First-principles data

## Fe2CoO2F4 in P42/mnm
a study of an altermagnet's splitting in HSE06 (with r2SCAN+U's k-mesh correction) results
average altermagnetic splitting ⟨ΔE⟩ from HSE06: 0.103 eV

## MnSiN2 in Pna21
a study of an altermagnet's splitting in HSE06 (with r2SCAN's k-mesh correction) results
remark: from a coarse k-mesh
average altermagnetic splitting ⟨ΔE⟩ from HSE06: 0.030 eV

## CuO in P42/mmc
a test of r2SCAN+rVV10's magnetic order (no splitting calculated) results
average altermagnetic splitting ⟨ΔE⟩ from HSE06: 0.000 eV

## MnLi2O2 in I212121
a study of an altermagnet's splitting in HSE06 (with r2SCAN's k-mesh correction) results
remark: from a coarse k-mesh
average altermagnetic splitting ⟨ΔE⟩ from HSE06: 0.100 eV

## CrBr2 in I41/a
a study of an altermagnet's splitting in HSE06 (with r2SCAN+U+rVV10's k-mesh correction) results
average altermagnetic splitting ⟨ΔE⟩ from HSE06: 0.050 eV

## WScO3 in R3c
a study of an altermagnet's splitting in HSE06 (with r2SCAN+U's k-mesh correction) results
average altermagnetic splitting ⟨ΔE⟩ from HSE06: 0.025 eV

## Co2La2O3Se2 in I4/mmm
a study of an altermagnet's splitting in HSE06 (with r2SCAN's k-mesh correction) results
average altermagnetic splitting ⟨ΔE⟩ from HSE06: 0.161 eV

## perovskite CrCaO3
a study of an altermagnet's splitting in HSE06 (with r2SCAN+U's k-mesh correction) results
average altermagnetic splitting ⟨ΔE⟩ from HSE06: 0.014 eV

## Cu3(AsO4)2 in P-1
a test of r2SCAN's magnetic order (no splitting calculated) results
average altermagnetic splitting ⟨ΔE⟩ from HSE06: 0.000 eV

## NbCrH7 in C2/c
a test of r2SCAN's magnetic order (no splitting calculated) results
average altermagnetic splitting ⟨ΔE⟩ from HSE06: 0.000 eV

## ReIr2O6 in P42/mnm
a test of r2SCAN's magnetic order (no splitting calculated) results
average altermagnetic splitting ⟨ΔE⟩ from HSE06: 0.000 eV

## Zr2FeNaF11 in C2/m
a test of r2SCAN+U's magnetic order (no splitting calculated) results
average altermagnetic splitting ⟨ΔE⟩ from HSE06: 0.000 eV

## Ba2CuP2O8 in C2/m
a test of r2SCAN's magnetic order (no splitting calculated) results
average altermagnetic splitting ⟨ΔE⟩ from HSE06: 0.000 eV

## TiCrBr6 in P-31c
a test of r2SCAN+rVV10's magnetic order (no splitting calculated) results
average altermagnetic splitting ⟨ΔE⟩ from HSE06: 0.000 eV

## NiCuCsF6 in Imma
a test of r2SCAN+U's magnetic order (no splitting calculated) results
average altermagnetic splitting ⟨ΔE⟩ from HSE06: 0.000 eV

## VMnCuO4 in Cmcm
a test of r2SCAN's magnetic order (no splitting calculated) results
average altermagnetic splitting ⟨ΔE⟩ from HSE06: 0.000 eV